alpha-aluminum(III) oxide (R-3c, rhombohedral), Y on the Al site paired with La on the Al site, charge +1, spin 1/2, about C1 symmetry, nucleus: O with 4 Al at 1.82 to 1.98 Å, 2.76 Å from the atom with the most spin by r²SCAN on HSE06 geometries (remark: in a test radical the isotropic part was over 25% off the all-electron value) => isotropic ¹⁷O hyperfine coupling a -4.19 MHz, axial ¹⁷O hyperfine coupling b (A∥ = a + 2b) -4.19 MHz
HfO2 (Pca21), Ti on Hf's site next to interstitial H, charge 0, spin 1/2, about C1 symmetry, nucleus: O with 1 Ti at 2.08 Å and 3 Hf at 2.12 to 2.22 Å, 2.08 Å from the atom with the most spin by PBEsol on HSE06 geometries (remark: the electron may be partly the host's own) => isotropic ¹⁷O hyperfine coupling a 3.35 MHz, axial ¹⁷O hyperfine coupling b (A∥ = a + 2b) -2.49 MHz, quadrupole coupling eQVzz/h of ¹⁷O -0.95 MHz, net spin on the atom (in its Voronoi cell) 0.021 electrons
monoclinic zirconium(IV) oxide (P21/c, monoclinic), Mg on the Zr site paired with F on the O site, charge 0, spin 1/2, on the O site with 3 Zr at a mean 2.09 Å, about C1 symmetry, nucleus: O with 1 Mg at 2.18 Å and 2 Zr at 2.20 to 2.25 Å, with the most spin by PBEsol on HSE06 geometries (remark: this charge is never the stable one) => isotropic ¹⁷O hyperfine coupling a -22.1 MHz, axial ¹⁷O hyperfine coupling b (A∥ = a + 2b) -91.3 MHz, quadrupole coupling eQVzz/h of ¹⁷O -10.3 MHz, net spin on the atom (in its Voronoi cell) 0.632 electrons
ordered Hf0.5Zr0.5O2 (Pc, monoclinic), O-site vacancy paired with Ga on the Hf site, polar orthorhombic phase, Hf and Zr in alternate (001) planes, charge +2, spin 1/2, on the O site with 2 Hf and 1 Zr at a mean 2.11 Å, about C1 symmetry, nucleus: O with 2 Hf at 2.01 to 2.21 Å and 1 Zr at 2.15 Å, 2.7 Å from the atom with the most spin by PBEsol on HSE06 geometries => isotropic ¹⁷O hyperfine coupling a -4.26 MHz, axial ¹⁷O hyperfine coupling b (A∥ = a + 2b) -11.4 MHz, quadrupole coupling eQVzz/h of ¹⁷O 1.47 MHz, net spin on the atom (in its Voronoi cell) 0.071 electrons
β-Ga2O3 (C2/m), Ca on Ga's site next to Zr on Ga's site, charge +1, spin 1/2, on the Ga site with 6 O at a mean 2.00 Å and the Ga site with 6 O at a mean 2.00 Å, about C1 symmetry, nucleus: O with 3 Ga at 1.84 to 1.97 Å, 2.77 Å from the atom with the most spin by PBEsol on HSE06 geometries => isotropic ¹⁷O hyperfine coupling a -11.8 MHz, axial ¹⁷O hyperfine coupling b (A∥ = a + 2b) -18.7 MHz, quadrupole coupling eQVzz/h of ¹⁷O 3.14 MHz, net spin on the atom (in its Voronoi cell) 0.120 electrons